Computed values

LaNi2Si [#166], r2SCAN-optimized geometry by LAK + Boltzmann transport with a constant relaxation time (remark: the same calculation in r2SCAN missed its lab check on Hall coefficients for a constant mean free path; so anisotropic that a polycrystal's value can lie far from the mean) => ordinary weak-field Hall coefficient at 295 K (negative if electron-like) (field along a) 1.77 ×10⁻¹⁰ m³/C, ordinary weak-field Hall coefficient at 295 K (negative if electron-like) (field along c) 3.12 ×10⁻¹⁰ m³/C, ordinary weak-field Hall coefficient at 295 K (negative if electron-like) (averaged over directions) 2.22 ×10⁻¹⁰ m³/C
BiZr [#63], r²SCAN geometry, a < b < c setting by r2SCAN + Boltzmann transport with a constant mean free path (remark: this method missed its lab check) => ordinary weak-field Hall coefficient at 295 K (negative if electron-like) (field along a) -0.342 ×10⁻¹⁰ m³/C, ordinary weak-field Hall coefficient at 295 K (negative if electron-like) (field along b) 6.42 ×10⁻¹⁰ m³/C, ordinary weak-field Hall coefficient at 295 K (negative if electron-like) (field along c) 8.38 ×10⁻¹⁰ m³/C, ordinary weak-field Hall coefficient at 295 K (negative if electron-like) (averaged over directions) 4.82 ×10⁻¹⁰ m³/C
Ga2LuPd [#63], structure optimized with r2SCAN, axes chosen so that b > c > a by PBEsol + Boltzmann transport with a constant relaxation time (remark: the same calculation in r2SCAN missed its lab check on Hall coefficients for a constant mean free path) => ordinary weak-field Hall coefficient at 295 K (negative if electron-like) (field along a) 2.31 ×10⁻¹⁰ m³/C, ordinary weak-field Hall coefficient at 295 K (negative if electron-like) (field along b) 5.90 ×10⁻¹⁰ m³/C, ordinary weak-field Hall coefficient at 295 K (negative if electron-like) (field along c) 4.04 ×10⁻¹⁰ m³/C, ordinary weak-field Hall coefficient at 295 K (negative if electron-like) (averaged over directions) 4.08 ×10⁻¹⁰ m³/C
Lu2Cu2In [P4/mbm], r2SCAN structure by r2SCAN+SOC + Boltzmann transport with a constant relaxation time (remark: the same calculation in r2SCAN missed its lab check on Hall coefficients for a constant mean free path; so anisotropic that a polycrystal's value can lie far from the mean) => ordinary weak-field Hall coefficient at 295 K (negative if electron-like) (field along a) 2.37 ×10⁻¹⁰ m³/C, ordinary weak-field Hall coefficient at 295 K (negative if electron-like) (field along c) 2.57 ×10⁻¹⁰ m³/C, ordinary weak-field Hall coefficient at 295 K (negative if electron-like) (averaged over directions) 2.43 ×10⁻¹⁰ m³/C
AlAu2Hf3 [#227], r2SCAN-optimized geometry by PBEsol + Boltzmann transport with a constant mean free path (remark: the same calculation in r2SCAN missed its lab check) => ordinary weak-field Hall coefficient at 295 K (negative if electron-like) 6.36 ×10⁻¹⁰ m³/C
SeSn3Zr5 [#193], r2SCAN-optimized geometry by HSE06 + Boltzmann transport with a constant relaxation time (remark: the same calculation in r2SCAN missed its lab check on Hall coefficients for a constant mean free path; the mean Hall coefficient's sign depends on the scattering that is assumed; so anisotropic that a polycrystal's value can lie far from the mean) => ordinary weak-field Hall coefficient at 295 K (negative if electron-like) (field along a) 12.5 ×10⁻¹⁰ m³/C, ordinary weak-field Hall coefficient at 295 K (negative if electron-like) (field along c) -5.52 ×10⁻¹⁰ m³/C, ordinary weak-field Hall coefficient at 295 K (negative if electron-like) (averaged over directions) 6.51 ×10⁻¹⁰ m³/C
LiIn [Fd-3m], r2SCAN structure by r2SCAN+SOC + Boltzmann transport with a constant mean free path (remark: the same calculation in r2SCAN missed its lab check; the lattice has imaginary phonons at 295 K in one or more functionals; the mean Hall coefficient's sign depends on the scattering that is assumed) => ordinary weak-field Hall coefficient at 295 K (negative if electron-like) -4.24 ×10⁻¹⁰ m³/C
MgZr2 [#166], r2SCAN-optimized geometry by PBEsol + Boltzmann transport with a constant mean free path (remark: the same calculation in r2SCAN missed its lab check; the mean Hall coefficient's sign depends on the scattering that is assumed; so anisotropic that a polycrystal's value can lie far from the mean) => ordinary weak-field Hall coefficient at 295 K (negative if electron-like) (field along a) 3.43 ×10⁻¹⁰ m³/C, ordinary weak-field Hall coefficient at 295 K (negative if electron-like) (field along c) -3.50 ×10⁻¹⁰ m³/C, ordinary weak-field Hall coefficient at 295 K (negative if electron-like) (averaged over directions) 1.12 ×10⁻¹⁰ m³/C
Cu3Pt [#221], r2SCAN-optimized geometry by r2SCAN + Boltzmann transport with a constant mean free path (remark: this method missed its lab check; the mean Hall coefficient's sign depends on the scattering that is assumed) => ordinary weak-field Hall coefficient at 295 K (negative if electron-like) 0.590 ×10⁻¹⁰ m³/C
N5Ta4 [#87], r2SCAN-optimized geometry by HSE06 + Boltzmann transport with a constant relaxation time (remark: the same calculation in r2SCAN missed its lab check on Hall coefficients for a constant mean free path; so anisotropic that a polycrystal's value can lie far from the mean) => ordinary weak-field Hall coefficient at 295 K (negative if electron-like) (field along a) -1.27 ×10⁻¹⁰ m³/C, ordinary weak-field Hall coefficient at 295 K (negative if electron-like) (field along c) -9.81 ×10⁻¹⁰ m³/C, ordinary weak-field Hall coefficient at 295 K (negative if electron-like) (averaged over directions) -4.12 ×10⁻¹⁰ m³/C
Mn5Si3-type Si3Zr5, r2SCAN-optimized geometry by HSE06 + Boltzmann transport with a constant relaxation time (remark: the same calculation in r2SCAN missed its lab check on Hall coefficients for a constant mean free path; a component's sign depends on the scattering that is assumed) => ordinary weak-field Hall coefficient at 295 K (negative if electron-like) (field along a) 1.29 ×10⁻¹⁰ m³/C, ordinary weak-field Hall coefficient at 295 K (negative if electron-like) (field along c) 14.6 ×10⁻¹⁰ m³/C, ordinary weak-field Hall coefficient at 295 K (negative if electron-like) (averaged over directions) 5.73 ×10⁻¹⁰ m³/C
InPtSr [#62], r2SCAN cell and atomic positions, with c > a > b by r2SCAN+SOC + Boltzmann transport with a constant mean free path (remark: the same calculation in r2SCAN missed its lab check; so anisotropic that a polycrystal's value can lie far from the mean) => ordinary weak-field Hall coefficient at 295 K (negative if electron-like) (field along a) 4.40 ×10⁻¹⁰ m³/C, ordinary weak-field Hall coefficient at 295 K (negative if electron-like) (field along b) -5.23 ×10⁻¹⁰ m³/C, ordinary weak-field Hall coefficient at 295 K (negative if electron-like) (field along c) 3.93 ×10⁻¹⁰ m³/C, ordinary weak-field Hall coefficient at 295 K (negative if electron-like) (averaged over directions) 1.03 ×10⁻¹⁰ m³/C